Calculations on the neutral Pt vacancy (Vac_{Pt}) in V6PtNi (Pm-3) (periodic cell with 32 atoms) with vdW-DF2 yield a density of states within about 0.4 eV of the Fermi energy of 1.329 states/eV per atom.

Calculations on MoWRu5Cu (Amm2) with N12 yield a density of states within about 0.4 eV of the Fermi energy of 0.820 states/eV per atom.

With PBEsol, we obtain for Ca5GaGe2 (I4/mcm) a density of states within about 0.4 eV of the Fermi energy of 0.647 states/eV per atom.

With TM, we obtain for Sc7TaPt2Pd4Zn2 (R3m) (far configuration) a density of states within about 0.4 eV of the Fermi energy of 0.748 states/eV per atom.

With PBEsol, we obtain for NiRh2Al3 (P-3m1) a density of states within about 0.4 eV of the Fermi energy of 0.528 states/eV per atom.

With r²SCAN, we obtain for Ti3Si2 (P4/mbm) a density of states within about 0.4 eV of the Fermi energy of 0.735 states/eV per atom.

With GFN1-xTB (tight binding), we obtain for Ge7C (R3m) (with -1.6% equibiaxial strain applied parallel to (111)) (remark: doubtful: it relaxed to a cell whose proportions differ from the given one's by over 8%) a density of states within about 0.4 eV of the Fermi energy of 0.383 states/eV per atom.

With r²SCAN+SOC, we obtain for the neutral Pd vacancy (V_{Pd}) in Ba4Pd3 (I-43d) (periodic cell with 28 atoms) a density of states within about 0.4 eV of the Fermi energy of 0.591 states/eV per atom.

With HSE06, we obtain for As replacing Sn (As_{Sn}) (next to 1 Ge, 1 Si and 2 Sn) in SnGe2Si4 (P1) (sublattice concentration 1/4) a density of states within about 0.4 eV of the Fermi energy of 0.172 states/eV per atom.

With HISS, we obtain for ZrCo3Si2 (P6/mmm) a density of states within about 0.4 eV of the Fermi energy of 0.274 states/eV per atom.

With r²SCAN, we obtain for a neutral C vacancy (next to 5 Ti and 1 V) in Ti2VC2 (C2/m) (30-atom cell) (remark: doubtful: the average over energy may be far from the value at the Fermi level itself, and can even change the other way) a density of states within about 0.4 eV of the Fermi energy of 0.586 states/eV per atom.

With r²SCAN+D3(BJ)-ATM, we obtain for TiMo3S4Se2Te2 (Cm) a density of states within about 0.4 eV of the Fermi energy of 0.424 states/eV per atom.

Calculations on a neutral Cu vacancy in CuO (I4/m) (32-atom cell) with PBEsol yield a density of states within about 0.4 eV of the Fermi energy of 0.526 states/eV per atom.

Calculations on Hf replacing Zr (Hf_{Zr}) in ZrNbAl4 (F-43m) (sublattice concentration 1/4) with OFR2 yield a density of states within about 0.4 eV of the Fermi energy of 0.422 states/eV per atom.

Calculations on a neutral O interstitial in YPd7Si2 (I4/mmm) (30-atom cell) with r²SCAN+D3(BJ)-ATM yield a density of states within about 0.4 eV of the Fermi energy of 0.272 states/eV per atom.

Calculations on IrRh3Cu3 (P6_3/m) with optB88-vdW yield a density of states within about 0.4 eV of the Fermi energy of 1.029 states/eV per atom.

Calculations on Zr2Ta3WC6 (P-3m1) with r²SCAN yield a density of states within about 0.4 eV of the Fermi energy of 0.301 states/eV per atom.

With r²SCAN+D3(BJ), we obtain for HfNbIn (I4mm) a density of states within about 0.4 eV of the Fermi energy of 0.917 states/eV per atom.

Calculations on Sc replacing Y (Sc_{Y}) (next to 2 Ir and 4 Te) in Y4IrTe3 (Cmmm) (sublattice concentration 1/16) with GAM yield a density of states within about 0.4 eV of the Fermi energy of 0.594 states/eV per atom.

With r²SCAN+SOC, we obtain for the neutral Ir vacancy (V_{Ir}) (site 2 of 3) in La2Ir4GaSi3 (P-4m2) (periodic cell with 30 atoms) a density of states within about 0.4 eV of the Fermi energy of 0.532 states/eV per atom.

Calculations on a neutral interstitial B atom (B_{i}) in NbRh2Cu (P4/mmm) (periodic cell with 32 atoms) with r²SCAN+SOC yield a density of states within about 0.4 eV of the Fermi energy of 0.580 states/eV per atom.

Calculations on Mo substituting for Ta (site 5 of 7) in Ta7WC4 (Pm) (1 in 14) with LDA yield a density of states within about 0.4 eV of the Fermi energy of 0.349 states/eV per atom.

Calculations on Ga substituting for Ge (site 3 of 3) in LiCo6Ge6 (P-31m) (1 in 18) with HSE06 yield a density of states within about 0.4 eV of the Fermi energy of 0.279 states/eV per atom.

With MS0, we obtain for Ta4AuC2As (P-6m2) a density of states within about 0.4 eV of the Fermi energy of 0.346 states/eV per atom.